r2SCAN+rVV10 run on perovskite BaZrO3 with 1 Y for Zr and 1 Nb for Zr in 8 formula units, lowest arrangement found, stress-free, space group P4/m (remark: not checked against measurements) finished: share of O in the valence band edge = 0.89, share of Y in the valence band edge = 0.08, share of Nb in the conduction band edge = 0.51, share of Zr in the conduction band edge = 0.38, share of O in the conduction band edge = 0.08
r2SCAN+rVV10 run on Gd-substituted SrZrO3 perovskite (2 Gd replacing Sr, 1 Sr vacancy, 8-f.u. cell), lowest-energy configuration found, zero stress, space group Pm (remark: not checked against measurements; 4f levels left out) finished: share of O in the valence band edge = 0.95, share of Zr in the conduction band edge = 0.81, share of O in the conduction band edge = 0.09, share of Sr in the conduction band edge = 0.08
r2SCAN+rVV10 run on perovskite CaTiO3 with 4 Ca replaced by Nd and 4 Ti by Al in a supercell of 8 formula units, stress-free P1 structure, one SQS configuration (remark: not checked against measurements; 4f levels left out) finished: share of O in the valence band edge = 0.95, share of Ti in the conduction band edge = 0.88, share of O in the conduction band edge = 0.10